| Formula | Symmetry | System | Theory | Traction at a rigid opening displacement of 1.4 Å [GPa] | Traction at a rigid opening displacement of 1.9 Å [GPa] | Traction at a rigid opening displacement of 2.6 Å [GPa] | Traction at a rigid opening displacement of 3.6 Å [GPa] |
|---|---|---|---|---|---|---|---|
| gold | Fm-3m, No. 225 | (110) cleavage, cut across the 1.46 Å interlayer gap | r²SCAN | 8.98 | 5.40 | 2.36 | 0.56 |